Simulation summary

crystal & symmetry & system & method & remark & formation energy [eV] \\
\hline
PdNi2Ag3In9 & P3m1 & neutral In vacancy (next to 3 Ag, 6 In, 1 Ni and 1 Pd), 45-atom cell, from the pure elements & r2SCAN+rVV10 & - & 1.2 \\
dibismuth triselenide & R$\bar{3}$c, no. 167 & point defect O$_{\mathrm{i}}^{0}$, Se-rich environment, 30 atoms per supercell & optB88-vdW & doubtful: it includes the strain energy of another functional's geometry & -0.6 \\
BaAu$_2$SnSb & I$\bar{4}$m2, no. 119 & point defect Sb$_{\mathrm{Sn}}^{0}$, relative to the pure elements, supercell of 25 atoms & DFT-r2SCAN & - & 0.1 \\
ScPd5Si & P4/mmm & neutral Sc interstitial, 28-atom cell, from the pure elements & MACE-MPA-0 (machine-learned potential) & - & -0.6 \\